Computed values

Task: estimate the r²SCAN+rVV10 result for adsorbed AlCl3 on Si(110):H with every surface Si site bearing one H (molecular adsorption, coverage 0.80 nm⁻²).
Answer: shortest bond from adsorbate Al to surface H 1.89 Å and largest change in Al-Cl bond length on adsorption 0.027 Å